Computed values

[HSE06] HfAgZn2 [F-43m, cubic]: formation energy per atom = -0.05 eV/atom
[r2SCAN] cubic SrF2 [Fm-3m], started as fluorite: formation energy per atom = -4.26 eV/atom [experiment: formation enthalpy = -1213 kJ/mol]
[HSE06+D3(BJ)] ZnBiCl [Cmcm, orthorhombic]: formation energy per atom = -0.52 eV/atom
[MACE-MPA-0+D3(BJ) (machine-learned potential)] Sc4GeO8 [C2/m, monoclinic]: formation energy per atom = -3.24 eV/atom
[HSE06] TiPdSi [P6_3mc, hexagonal]: formation energy per atom = -0.84 eV/atom
[PBEsol] CdYAl [P6_3/mmc, hexagonal]: formation energy per atom = -0.42 eV/atom
[PBEsol] MgIn5O8 [F-43m, cubic]: formation energy per atom = -1.71 eV/atom
[HSE06] ordered Ti0.2Zr0.8 [R-3m, rhombohedral]: formation energy per atom = 0.23 eV/atom
[SCAN+rVV10] Mg2CdO3 [Immm, orthorhombic]: formation energy per atom = -2.42 eV/atom
[SevenNet-0 (machine-learned potential)] NbAuLi [Cmme, orthorhombic] (remark: doubtful: it relaxed to a cell whose proportions differ from the given one's by over 8%): formation energy per atom = -0.32 eV/atom
[HSE06] ordered BaS0.75Te0.25 [Pmmm, orthorhombic]: formation energy per atom = -2.21 eV/atom
[r2SCAN] KNa2P [Fm-3m, cubic]: formation energy per atom = -0.41 eV/atom
[HSE06] Ti3MoIn2 [P4/mmm, tetragonal] (remark: doubtful: it includes the strain energy of another functional's geometry): formation energy per atom = -0.25 eV/atom
[SCAN] Mg3SSe2 [Immm, orthorhombic] (remark: doubtful: it includes the strain energy of another functional's geometry): formation energy per atom = -1.51 eV/atom
[r2SCAN+D3(BJ)-ATM] BaO4 [C2/c]: formation energy per atom = -1.15 eV/atom
[LDA] Tl3Ga3SeS2Te3 [P1, triclinic] (remark: doubtful: it includes the strain energy of another functional's geometry): formation energy per atom = -0.22 eV/atom